First-principles data

r2SCAN+rVV10 run on single Ir adatom on Ir(111) with 25% of the surface-layer atoms replaced by In (remark: this method missed its lab check on metal adatoms; the added element's arrangement is assumed) finished: energy of adsorption from the free atom (negative for stable adsorption) = -5.431 eV
r2SCAN+rVV10 run on single tungsten atom on the (110) face of copper (remark: this method missed its lab check on metal adatoms; the adatom is metastable, as it's lower once it enters or rearranges the surface; functionals disagree on its spin) finished: energy of adsorption from the free atom (negative for stable adsorption) = -4.053 eV
RPBE run on a single Mo adatom on W(110) with Sn in a quarter of its top layer (remark: the same calculation in r2SCAN+rVV10 missed its lab check on metal adatoms; the added element's arrangement is assumed) finished: energy of adsorption from the free atom (negative for stable adsorption) = -4.209 eV
PBEsol run on isolated Cu_ad on Rh(111) with a 1/4 ML S adlayer (remark: the same calculation in r2SCAN+rVV10 missed its lab check on metal adatoms; the added element's arrangement is assumed) finished: energy of adsorption from the free atom (negative for stable adsorption) = -3.373 eV
RPBE run on isolated Ru adatom on a monolayer of W grown pseudomorphically on Ru(0001) (remark: the same calculation in r2SCAN+rVV10 missed its lab check on metal adatoms; the added element's arrangement is assumed) finished: energy of adsorption from the free atom (negative for stable adsorption) = -6.075 eV
RPBE run on isolated Cu adatom on Mo(110) with 25% Sb in the top layer (remark: the same calculation in r2SCAN+rVV10 missed its lab check on metal adatoms; the added element's arrangement is assumed) finished: energy of adsorption from the free atom (negative for stable adsorption) = -2.472 eV
PBEsol run on a single Mo adatom on monolayer MoS2 under 1.5% of biaxial tension (remark: the same calculation in r2SCAN+rVV10 missed its lab check on metal adatoms; the adatom is metastable, as it's lower once it enters or rearranges the surface) finished: energy of adsorption from the free atom (negative for stable adsorption) = -2.076 eV
r2SCAN+rVV10 run on a single Ru adatom on one layer of pseudomorphic Mo on Ta(110) (remark: this method missed its lab check on metal adatoms; the added element's arrangement is assumed) finished: energy of adsorption from the free atom (negative for stable adsorption) = -6.106 eV
RPBE run on a single Pt adatom on bare NiSi(010), in the setting Pnma, whose b is the shortest axis (remark: the same calculation in r2SCAN+rVV10 missed its lab check on metal adatoms; the thin slab distorts; the surface is metastable, as it has a lower form) finished: energy of adsorption from the free atom (negative for stable adsorption) = -5.848 eV
r2SCAN+rVV10 run on isolated Ir adatom on Co(0001) under 3% biaxial compressive strain (remark: this method missed its lab check on metal adatoms) finished: energy of adsorption from the free atom (negative for stable adsorption) = -5.694 eV